| Crystal | Symmetry | System | Theory | Remark | Basal-plane apparent activation energy for diffusion by the Hf interstitial mechanism at 300 °C, formation plus migration [eV] |
|---|---|---|---|---|---|
| HfAl₃ | I4/mmm | 0.2 at% Hf above stoichiometry, D0_22 (tI8) polymorph | r2SCAN + dilute-defect thermodynamics | this method missed its lab check on diffusion in compounds; a lower path may exist | 2.61 |